Calculated properties

Within HSEsol, copper at the nickel position (next to 4 Mo and 8 Pt) in MoNi₃Pt₄ [C2/m] (1 in 12) is found to have a largest on-site spin moment of 1.377 μ_B. rock salt uranium arsenide was studied in HISS (remark: doubtful: the cells may be in different spin or electronic states, so their differences needn't come from the stated change), where its largest on-site spin moment equals 2.515 μ_B. As measured, it has an ordered moment of 2.2 μB (NaCl type, for U, type IA phase, below 63 K). Manganese at the iron position in D019 Fe₃Ga (1 in 18) was studied in r2SCAN, where its largest on-site spin moment equals 3.315 μ_B. CuF₅Zn [C2/c] was studied in WC (remark: not the ground state; doubtful: the moment doesn't fit the electron count, so bands are partly filled on this k-mesh), where its largest on-site spin moment equals 0.767 μ_B.